Simulation summary

MgCd2CuO4 (space group R3m) | CHGNet 0.3.0 (machine-learned potential) | mean atomic volume 14.5 Å³ per atom
ordered Sc0.5In0.5N (space group P4/mmm) | GGA-PBE | compression modulus 178 GPa
GeSiO4 (space group I41md), +1.5% uniaxial strain along [001] | PBE0@PBE | calculated bandgap 5.58 eV
Al4PAs3 (space group Cm), on the lattice of Ga4PAs3 | rSCAN (remark: doubtful) | electron band mass 0.32 m_e
GaCrS2Br2, 2D slab | r²SCAN | max. atomic spin moment ms 2.991 μ_B
Ta2ZrC3 (space group C2/m) | vdW-DF-cx | ΔEf -0.88 eV per atom
O3Br, 2D slab | GGA-PBE | average distance from each atom to its closest neighbor 1.708 Å | vertical distance between the top and bottom atoms 2.418 Å | b-axis length 11.01 Å | Br-site bond distance averaged over the first neighbor shell 1.870 Å
Al3NP2 (space group P3m1), -3% biaxial strain in the (0001) plane | r²SCAN | mean atomic volume 16.1 Å³ per atom
NiCu3 (space group Cmmm) | MACE-MPA-0 (machine-learned potential) | mean atomic volume 11.7 Å³ per atom
ordered ZnS0.5Se0.5 (space group F-43m) | GGA-PBE | calculated bandgap 1.57 eV
SnGePCl, 2D slab, +2.25% biaxial strain in its plane | rev-vdW-DF2 | E_strained − E_unstrained 4.532 meV/atom | mean in-plane 2D stress (positive = tensile) 1.248 N/m
α-GeTe (space group R3m) | HSE | calculated bandgap 0.83 eV; vs measured: optical gap = 0.8 eV (crystalline, approximate absorption edge, probably Burstein-shifted above the true gap)